Formula  Case  Method  Remark  Core-level O 1s binding energy (from the vacuum level of the adsorbate-free surface, calibrated to one measured line) [eV]  Core-level O 1s binding-energy shift (relative to the substrate's own line) [eV]
(101) surface of α-cristobalite SiO2 with a single-silanol density of 4.9 nm⁻²  surface O atom (bonded to Si, and to Hf of the adsorbate; 0.4 Å below the adsorbate-free surface's top heavy atom) beside the adsorbed product of the step Hf-O-H* + Hf(NMe2)4 → Hf-O-Hf(NMe2)3* + HNMe2 (earlier: HfCl4 binds at O-H and loses Cl as HCl, then H2O replaces the grafted group's Cl with OH, releasing HCl (three times)), θ = 0.61 nm⁻²  PBEsol ΔSCF on r²SCAN+rVV10 geometries  its lab check passed, but had no case like this; the product may have lower forms  537.01  -0.93
hydroxylated monoclinic HfO2(-111), with 2.3 terminal OH and 2.3 bridging OH per nm²  surface O atom (bonded to 3 Hf, and to Hf of the adsorbate; 1.1 Å below the adsorbate-free surface's top heavy atom) beside the adsorbed product of the step O-H* + HfCp(NMe2)3 → O-Hf(C5H5)(NMe2)2* + HNMe2, coverage 0.76 per nm²  HSE06 ΔSCF on r²SCAN+rVV10 geometries  its lab check passed, but had no case like this; the product may have lower forms  535.15  -0.04